{"formula": "MnNi2Al3", "sg": "P4/mmm, tetragonal", "case": "(110) face, 5.9 Å thick film", "xc": "DFT (r2SCAN)", "total magnetic moment per atom [μ_B/atom]": 0.55}
{"formula": "ZrTeHI", "sg": "R3m, rhombohedral", "case": "sheet, 1 ML", "xc": "DFT (LDA)", "calculated E_g (direct) [eV]": 1.706}
{"formula": "NbSnTeS2Se", "sg": "Cm, monoclinic", "xc": "rev-vdW-DF2", "remark": "doubtful: it includes the strain energy of another functional's geometry", "ΔH_f [eV/atom]": -0.55}
{"formula": "MgHfAs2", "sg": "R-3m, rhombohedral", "case": "(10-10) face, 4.4 Å thick film", "xc": "DFT (r2SCAN)", "calculated bandgap energy [eV]": 0.00}
{"formula": "Zr6CuBi2", "sg": "P31m", "case": "Sb substituting for Bi, 1 in 6", "xc": "r²SCAN+SOC", "density of electronic states g(E) within roughly 0.4 eV on either side of the Fermi level [states/eV per atom]": 0.754}
{"formula": "Pt7Cu5", "sg": "P4mm", "case": "Ni substituting for Pt (site 4 of 7), 7.14% Ni", "xc": "DFT (r2SCAN)", "density of electronic states g(E) within roughly 0.4 eV on either side of the Fermi level [states/eV per atom]": 0.904, "electron spin polarization in an energy window around E_F [%]": -13.50, "net μ_spin per cell [μB]": 2.926, "maximum local spin moment [μB]": 0.987}
{"formula": "Ti4MoAl3", "sg": "Cm", "case": "neutral Mo-on-Al antisite (next to 4 Al, 2 Mo and 6 Ti), 32-atom cell, from the pure elements", "xc": "DFT (r2SCAN)", "formation enthalpy [eV]": 0.93}
{"formula": "Mg2MnO3", "sg": "C2/m, monoclinic", "case": "Ca_Mg, 1-in-8 replacement", "xc": "hybrid DFT (HSE06)", "calculated maximum gap around the Fermi energy [eV]": 3.613, "calculated HOMO-LUMO gap [eV]": 3.613, "net μ_spin per cell [μB]": 0.000, "maximum local spin moment [μB]": 4.424}
{"formula": "HfAgGe2", "sg": "P4/nmm, tetragonal", "case": "(100) face, 9.6 Å thick film", "xc": "r²SCAN+SOC", "remark": "doubtful: it includes the strain energy of another functional's geometry", "surface energy [J m⁻²]": 1.60}
{"formula": "Pd2NiSiGe3", "sg": "Cm, monoclinic", "xc": "DFT (r2SCAN)", "ΔH_f [eV/atom]": -0.21}
{"formula": "Mg3AgCu2", "sg": "P4/mmm", "xc": "hybrid DFT (HSE06)", "calculated bandgap energy [eV]": 0.00}
{"formula": "TaIrRhZn", "sg": "I-4m2", "case": "Ga substituting for Zn, 12.5% Ga", "xc": "r²SCAN+SOC", "density of electronic states g(E) within roughly 0.4 eV on either side of the Fermi level [states/eV per atom]": 0.294}